Computed values

Q: What does HISS give for C on Si's site near the interface of nitrided SiO2 on the polar faces of 4H-SiC (5.6 Å into the amorphous SiO2 from interface 2, the C face, (000-1), of 4H-SiC against nitrided SiO2, at a site bonded to 4 O) (remark: one site in one model; shallow levels aren't counted)?
A: The stable charge across the gap of 4H-SiC is 0.00 e.

Task: estimate the harmonic transition-state theory on r2SCAN+rVV10//rev-vdW-DF2 result for decomposition of adsorbed Si(CH3)3 to adsorbed Si(CH3)2 and adsorbed CH3 on the Co(0001) surface (remark: the same calculation in rev-vdW-DF2 missed its lab check on barriers).
Answer: log10 of the forward rate constant in s⁻¹ (200 °C) 7.1, log10 of the forward rate constant in s⁻¹ (300 °C) 7.9, log10 of the forward rate constant in s⁻¹ (400 °C) 8.5 and log10 of the backward rate constant in s⁻¹ (300 °C, per site at unit coverages) 7.1

Task: estimate the LAK ΔSCF on r2SCAN geometries result for a Ga atom (with a share of the trapped electrons; neighbours O at 1.86, 1.88 and 1.96 Å; nearest metal Ga at 2.46 Å; 1.48 Å from the defect) at an O vacancy (charge 0; the missing O was bonded to 3 Ga; nearest metals Ga at 1.5 Å, Ga at 1.9 Å, Ga at 2.2 Å, Ga at 3.1 Å and Zn at 3.4 Å) in amorphous Ga-Zn oxide (Ga:Zn = 2:1) (remark: not checked against measurements; a learned potential made the glass; includes a lasting rearrangement of the glass).
Answer: core-level Ga 2p binding-energy shift (relative to its element's mean in the defect-free film) -0.40 eV

Q: What does RPBE//rev-vdW-DF2 give for the reaction CO* → C* + O* on Si-terminated ZrSi2(021) (axes c < a < b)?
A: The activation barrier from the adsorbed reactant is 1.22 eV and the energy of the transition state relative to the gas-phase reactant is 0.52 eV.

Q: What does DD-PBE0 on HSE06 geometries give for a substitutional Al impurity at the Mg site complexed with a substitutional Ti impurity at the Mg site in MgO (charge +1, spin 1, about C2v symmetry, nucleus: Ti with 6 O at 2.14 to 2.17 Å, part of the defect and with the most spin) (remark: transition-metal guests' couplings missed their lab check; much of the isotropic part may be the PAW potential's error; the orbital term is left out, and may be large)?
A: The isotropic ⁴⁷Ti hyperfine coupling a is 40.0 MHz.

Task: estimate the G0W0@ωB97X-D3(BJ)//ωB97X-D3(BJ) result for gaseous HfCp2(OMe) (name: bis(cyclopentadienyl)(methoxo)hafnium) (remark: not checked against measurements).
Answer: binding energy of occupied level 13 (counted from the highest, with levels of like energy grouped) 14.9 eV, binding energy of occupied level 14 (counted from the highest, with levels of like energy grouped) 17.4 eV, binding energy of occupied level 15 (counted from the highest, with levels of like energy grouped) 17.9 eV, binding energy of occupied level 16 (counted from the highest, with levels of like energy grouped) 21.3 eV, binding energy of occupied level 17 (counted from the highest, with levels of like energy grouped) 22.4 eV and binding energy of occupied level 18 (counted from the highest, with levels of like energy grouped) 26.8 eV

Task: estimate the r2SCAN on HSE06 geometries result for a substitutional In impurity at the Hf site in ferroelectric orthorhombic HfO2 (charge +1, spin 1, about C1 symmetry, nucleus: O with 3 Hf at 2.04 to 2.25 Å, 2.42 Å from the atom with the most spin) (remark: a lower, rearranged state exists; the electron may be partly the host's own).
Answer: quadrupole coupling eQVzz/h of ¹⁷O -3.68 MHz and net spin on the atom (in its Voronoi cell) 0.232 electrons

Task: estimate the r²SCAN result for an O atom (bonded to 1 In and 3 Zn; to 4 Zn without the defect; 2.99 Å from the defect) at an O vacancy holding one H (charge -1; as H on metal; the missing O was bonded to 1 Ga and 3 Zn; nearest metals Ga at 1.8 Å, Zn at 1.9 Å, Zn at 2.5 Å, Zn at 2.9 Å and Zn at 3.3 Å) in amorphous oxide with a metal composition of In:Ga:Zn = 2:1:3 (remark: not checked against measurements; a learned potential made the glass; it may ionize in a larger cell; metals trap two of the electrons, and in HSE06 such forms are almost never as stable as charge +1; without the cell's charged background, about 0.2 eV higher per unit of positive charge; with the core hole its sign may differ).
Answer: initial-state O 1s binding-energy shift (relative to its element's mean in the defect-free film) -0.50 eV and initial-state O 1s binding-energy shift (relative to the same atom without the defect) -0.29 eV

Task: estimate the ωB97M-V/SMD//B3LYP-D4 result for Ta-O scission by HO2⁻(aq) (no O-O scission in the anion, Ta2O5 modeled as the cluster TaO(OH)2-OTaO(OH)2) (extra explicit waters: 3, etchant: 1 M, path: new group binds to the metal first) (remark: this method missed its lab check; includes the metal's uptake of water; the metal may hold too few waters; forms with a further bridge, which can be much lower, were left out).
Answer: electronic energy of the third intermediate relative to the separated reactants (with the bond whole and a new group other than water on the metal) -257.4 kJ/mol, electronic energy of the fourth transition state relative to the separated reactants (2 H transfers) -180.2 kJ/mol, electronic energy of the fourth intermediate relative to the separated reactants (with the bond whole and a new group other than water on the metal) -241.6 kJ/mol and electronic energy of the product complex relative to the separated reactants -206.4 kJ/mol

Task: estimate the PBEsol on r2SCAN geometries result for Ga at an Ti site in a-Ru50Ti50 (arithmetic mean over sites) (remark: not checked against measurements; a learned potential made the glass; only 1 site gave a value; sites were chosen for an easy hop of the host's atom).
Answer: binding energy to a neighbouring Ti vacancy (positive if they attract) 0.11 eV and barrier to hop into a neighbouring Ti vacancy 0.95 eV

Q: What does GGA-PBEsol give for polar orthorhombic (Pca21) HfO2 with uncompensated vacancies on 1.56% of the O sites ((001) film at 0% biaxial strain, Hf32O63 cell, uniform polarization reversal through the tetragonal structure) (remark: not checked against measurements)?
A: The switching barrier is 81.3 meV per formula unit, the energy of the reversed state relative to the start, with the dopants left in place is 0.0 meV per formula unit and the spontaneous polarization (half the charge switched along c) is 55.1 μC/cm².

Q: What does r2SCAN-D4/SMD//B3LYP-D4 with no outer waters give for the aqueous conversion of [Ce(C2HO4)(H2O)8]³⁺ (capped square antiprismatic, singlet, ligand bound by 1 carboxyl O, protonated at carboxyl O) to [Ce(C2HO4)(H2O)7]³⁺ (capped square antiprismatic, singlet, ligand bound by 2 carboxyl O, protonated at carboxyl O) (balanced by liquid water; ligand, in any protonation state: oxalate) (remark: not checked against measurements)?
A: The standard Gibbs energy change at 25 °C is -18.9 kJ/mol.

Q: What does r²SCAN give for an In atom (bonded to 6 O; 3.89 Å from the defect) at an O vacancy with one H 2.6 Å away (charge -1; as H on metal; the missing O was bonded to 2 In and 2 Zn; the metals nearest to the vacant site are Zn at 1.6 Å, In at 1.9 Å, In at 2.1 Å, Zn at 2.5 Å and Zn at 3.5 Å) in amorphous In-Ga-Zn oxide (In:Ga:Zn = 2:1:1) (remark: such values missed their lab check, which had only other elements; a learned potential made the glass; metals trap two of the electrons, and in HSE06 such forms are almost never as stable as charge +1)?
A: The quadrupole coupling C_Q of ¹¹⁵In is 243 MHz and the field-gradient asymmetry η is 0.62.

Task: estimate the HSE result for Mg on Al's site next to Mg on Al's site in theta-Al2O3 (space group C2/m) (in its lowest form at each charge) (remark: the supercell may bias an open shell's anisotropy; not checked against measurements).
Answer: lowest principal value of the elastic dipole (positive if it expands the crystal) (charge 0) 11.4 eV, middle principal value of the elastic dipole (positive if it expands the crystal) (charge 0) 15.6 eV and highest principal value of the elastic dipole (positive if it expands the crystal) (charge 0) 20.3 eV

Q: What does transition-state theory on PBEsol with r2SCAN+rVV10's prefactor give for a single chromium adatom at the B-type step edge, with its triangular microfacet, on copper (111) (remark: the same calculation in r2SCAN+rVV10 missed its lab check on barriers; only a scale, as the barrier is under 3 kT)?
A: The rate per path of hopping on the terrace (25 °C) is 5.8e+11 s⁻¹, the rate per path of hopping on the terrace (100 °C) is 7.1e+11 s⁻¹, the rate per path of hopping on the terrace (250 °C) is 8.9e+11 s⁻¹ and the rate per path of hopping on the terrace (400 °C) is 1e+12 s⁻¹.

Q: What does harmonic transition-state theory on RPBE//rev-vdW-DF2 give for the reaction Ir(CH2CHCHCH2)(Cp)* → Ir(CH2CHCHCH2)* + (Cp)* on Ir(211) (remark: DFT didn't follow the whole path)?
A: The log10 of the forward rate constant in s⁻¹ (200 °C) is 12.2, the log10 of the forward rate constant in s⁻¹ (300 °C) is 12.3, the log10 of the forward rate constant in s⁻¹ (400 °C) is 12.4 and the log10 of the backward rate constant in s⁻¹ (300 °C, per site at unit coverages) is -6.6.